Calculated properties

Crystal & Space group & System & Functional & Remark & Result \\
\hline
BiGa2Se4 & P4/nnc & at 300 K & r2SCAN+rVV10 & - & force from third-order IFCs as % of that from second-order IFCs at classical thermal displacements 17; four-phonon share of heat-carrying phonon scattering in per cent 7; percentage contribution of tunneling to thermal conductivity 4 \\
half-Heusler lithium zinc nitride & - & - & DFT (r2SCAN) & signs depend on the cell's orientation & piezoelectric charge constant (d$_{14}$) 4.0 pC/N \\
Cs3LiF4 & C2/m & - & DFT (r2SCAN) & - & Cs phonon band center 64 cm⁻¹; Li phonon band center 444 cm⁻¹; F phonon band center 180 cm⁻¹ \\
SnTiMg$_{2}$O$_{6}$ & R3 & - & DFT (r2SCAN) & - & powder SHG coefficient 4.31 pm/V; largest nonlinear optical coefficient d with fundamental and second harmonic polarised in the same direction 8.35 pm/V; Miller coefficient 0.121 pm/V \\